DFT results

At the r2SCAN+D3(BJ)-ATM level, CaCuF₆ (space group R3̄) (ε_biax = -1.6% in the (0001) plane) shows a V/N of 12 Å³ per atom.
At the r2SCAN+D3(BJ) level, O (space group P42/mnm) (at 3 GPa) shows a highest spin magnetic moment among all atomic sites of 0.657 Bohr magnetons.
At the DFT-r2SCAN level, ordered Ba₀.₇₅Ca₀.₂₅ (space group P4/mmm) (cell parameters taken from Ba₃Sr) shows a mean NN distance of 4.282 Å and a Ca-site bond length averaged over the 8 nearest neighbours of 4.226 Å.
According to r2SCAN50, Ti₄Pt₄PbSi₃ (space group I4̄2m) has a computed E_gap of 3.4 eV.
According to DFT-r2SCAN, Na2YBiTe4 (space group P2/m) (+1% biaxial strain in the (100) plane) has a lowest optical phonon frequency at Γ (imaginary shown as negative) of 39.61 cm-1, a mean electronic dielectric constant ε_∞ of 8.567 and a direction-averaged n(0) of 2.927.
According to DFT-HSE06, RbCrS₂ (space group R3m) (ε_biax = -2% in the (101̄0) plane) has a c of 21.87 Å, a mass per unit volume of 3.983 g/cc, a mean NN distance of 2.619 Å, a minimum first-shell distance around S of 2.434 Å, a maximum first-shell bond length around sulfur of 2.467 Å and a perpendicular strain ε_⊥ along the (101̄0) normal of 1.187 %.
According to TM, TiNbMoCu (space group F4̄3m) has a V/N of 15 Å³ per atom.
According to r2SCAN+D3(BJ), BiAsSe (space group C2/m) (at 0.5 GPa) has a lattice constant a of 5.726 Å, a cell length b of 5.650 Å, a c of 10.06 Å, a mass per unit volume of 7.407 g/cc, a mean NN distance of 2.675 Å and a minimum first-shell distance around As of 2.452 Å.